DFT results

We ran r2SCAN meta-GGA on monoclinic ZnAl2(SeO3)4 (Pc) and found that its elastic modulus c46 is 0.8 GPa.
When cubic TiFeRhAl (F-43m) is calculated with r2SCAN meta-GGA, the elastic modulus c11 is 395 GPa, the elastic modulus c12 is 121 GPa and the elastic modulus c44 is 133 GPa.